Calculated properties

Crystal & System & Functional & Remark & Result \\
\hline
Ba-doped polar orthorhombic ZrO$_2$ (Pca2₁) with Ba on 3.12% of cation sites and charge-compensating vacancies on 1.56% of O sites & (111) film, biaxial strain ε = -2%, one Zr$_{31}$BaO$_{63}$ quasirandom cell, lowest-lying unconstrained +P to −P path found, 32 f.u. & DFT-PBEsol & not checked against measurements & switching barrier 24.0 meV per formula unit \\
wurtzite Al$_{0.75}$Sc$_{0.25}$N in which Hf replaces 8.33% of the cations and C replaces 8.33% of the anions & stress-free, single Al$_{32}$Sc$_{12}$Hf$_4$C$_4$N$_{44}$ special quasirandom structure, lowest-barrier path found without constraints for polarization reversal in 48 formula units & HSE06 on r2SCAN+rVV10 geometries & not checked against measurements & switching barrier 58.9 meV per formula unit \\
polar orthorhombic (Pca21) Hf0.5Zr0.5O2 with La on 12.5% of the cation sites and Ta on 12.5% of the cation sites & stress-free, one quasi-random Hf12Zr12La4Ta4O64 cell, uniform polarization reversal with the polar and spacer layers swapping roles & HSE06 on r2SCAN+rVV10 geometries & not checked against measurements; the polar phase is strongly distorted; the saddle didn't fully converge; the band's highest image may be no saddle & switching barrier 14.4 meV per formula unit \\
wurtzite AlN with Sc on 41.7% of the cation sites, with the dopants confined to every second basal plane & stress-free, Al28Sc20N48 cell, uniform polarization reversal through the layered hexagonal structure & r2SCAN+rVV10 & not checked against measurements & switching barrier 82.2 meV per formula unit; energy of the reversed state relative to the start, with the dopants left in place 0.0 meV per formula unit \\
Gd- and Ta-codoped o-HfO$_2$ (Pca2₁), Gd at 3.12% and Ta at 3.12% of the cation sublattice & fully relaxed, one Hf$_{30}$GdTaO$_{64}$ SQS, uniform shift-across (SA) switching path through Pbcm, O passing through the cation planes & HSE06 on r2SCAN+rVV10 geometries & not checked against measurements & switching barrier 193.5 meV per formula unit \\
Al-doped polar orthorhombic ZrO$_2$ (Pca2₁) with Al on 12.5% of cation sites and charge-compensating vacancies on 3.12% of O sites & stress-free, single Zr$_{28}$Al$_4$O$_{62}$ special quasirandom structure, lowest-barrier path found without constraints for polarization reversal in 32 formula units & HSE06 on r2SCAN+rVV10 geometries & not checked against measurements; the polar phase is strongly distorted & switching barrier 104.2 meV per formula unit \\
polar orthorhombic (Pca21) Hf0.5Zr0.5O2 with Ge on 3.12% of the cation sites and uncompensated vacancies on 3.12% of the O sites & stress-free, one quasi-random Zr16Hf15GeO62 cell, uniform polarization reversal with the polar and spacer layers swapping roles & DFT-r2SCAN & not checked against measurements; another path to the same state is lower & switching barrier 70.7 meV per formula unit \\
polar orthorhombic (Pca21) ZrO2 with C on 6.25% of the cation sites & stress-free, one quasi-random Zr30C2O64 cell, uniform polarization reversal through the tetragonal structure & DFT-PBEsol & not checked against measurements; the tetragonal structure is distorted & switching barrier 104.7 meV per formula unit; energy of the reversed state relative to the start, with the dopants left in place -0.7 meV per formula unit; spontaneous polarization (half the charge switched along c) 50.3 μC/cm² \\
polar orthorhombic (Pca21) Hf0.5Zr0.5O2 with La on 6.25% of the cation sites and compensating vacancies on 1.56% of the O sites & (001) film at -1% biaxial strain, one quasi-random Hf15Zr15La2O63 cell, uniform polarization reversal through the tetragonal structure & DFT (LDA) & not checked against measurements; the tetragonal structure is distorted & switching barrier 48.7 meV per formula unit; energy of the reversed state relative to the start, with the dopants left in place 39.2 meV per formula unit; spontaneous polarization (half the charge switched along c) 49.3 μC/cm² \\
La-substituted wurtzite GaN (33.3% cation-site substitution) & (0001) film, biaxial strain ε = +1%, one Ga$_{32}$La$_{16}$N$_{48}$ quasirandom cell, lowest-lying unconstrained +P to −P path found, 48 f.u. & DFT-PBEsol & not checked against measurements; the path passes a structure below both polar states & switching barrier 23.0 meV per formula unit \\
wurtzite Al$_{0.67}$Sc$_{0.33}$N doped with Ca on 12.5% of cation sites and charge-compensated by vacancies on 4.17% of the N sites & stress-free, single Al$_{26}$Sc$_{16}$Ca$_6$N$_{46}$ special quasirandom structure, collective polarization reversal through the hexagonal-BN-like intermediate & HSE06 on r2SCAN+rVV10 geometries & not checked against measurements & switching barrier 44.8 meV per formula unit \\
Dy-doped polar orthorhombic Hf$_{0.5}$Zr$_{0.5}$O$_2$ (Pca2₁) with Dy on 12.5% of cation sites and charge-compensating vacancies on 3.12% of O sites & fully relaxed, one Hf$_{14}$Zr$_{14}$Dy$_4$O$_{62}$ SQS, uniform shift-across (SA) switching path through Pbcm, O passing through the cation planes & DFT-r2SCAN & not checked against measurements & switching barrier 174.3 meV per formula unit; energy of the reversed state relative to the start, with the dopants left in place 24.2 meV per formula unit; spontaneous polarization (half the charge switched along c) 70.5 μC/cm² \\